When TiGa$_{4}$O$_{8}$ in C2/m (shear strain of +4.5% between the [001] and [010] directions) is calculated with r2SCAN meta-GGA, the threshold energy for strong absorption (10 per micrometer) is 4.010 eV, the optical reflectivity at a wavelength of 589 nm is 12.55 %, the n(589 nm) is 2.097, the optical constant k at λ = 589 nm is 0.000, the n(193 nm) is 2.007 and the optical constant k at λ = 193 nm is 0.616.
When MgLa$_{2}$BaS$_{5}$ in I4/mcm is calculated with DFT (PBEsol), the reciprocal of the direction-averaged inverse hole effective mass is 0.686 m_e.
When VRuNiPt in Pmmm is calculated with PBEsol+SOC, the theoretical band-gap energy is 0.0 eV.
We ran MACE-MPA-0 (machine-learned potential) on Ca2PbBiO6 in R3 and found that its V/N is 15 A^3/atom.
When AuCu2Li in I-4m2 (on the lattice of AuCu2Mg) is calculated with HSE06 hybrid DFT, the theoretical band-gap energy is 0.0 eV.
When Ca$_{2}$KCsSb$_{2}$ in P4mm is calculated with DFT (PBEsol), the S-wave velocity of the polycrystalline material is 1.567 km s⁻¹ and the elastic-constant Debye temperature T$_{D}$ is 152.3 K.
When AlBN2 in P3m1 is calculated with DFT-LDA (remark: doubtful: it includes the strain energy of another functional's geometry), the formation energy from the elements is -0.7 eV/atom.
We ran r2SCAN meta-GGA on Pb$_{2}$SrAs$_{2}$ in P-3m1 and found that its average electron effective mass is 0.29 m_e.
We ran optB88-vdW on LaSrN in P4/nmm and found that its formation energy from the elements is -1.0 eV/atom.
When Co$_{3}$RhTi$_{4}$ in P4/mmm is calculated with MACE-MPA-0 (machine-learned potential), the bulk modulus B$_{0}$ is 165 GPa.
When Ni$_{3}$Pd$_{2}$PtMnFe in Pm is calculated with DFT (PBEsol), the DOS within ~0.2 eV of E$_{F}$ is 0.947 states/eV per atom, the near-E$_{F}$ spin polarization is -52.15 % and the maximum site-projected spin moment is 3.428 μB.
We ran SCAN on SnGePb$_{4}$ in Cm and found that its DOS within ~0.2 eV of E$_{F}$ is 0.197 states/eV per atom.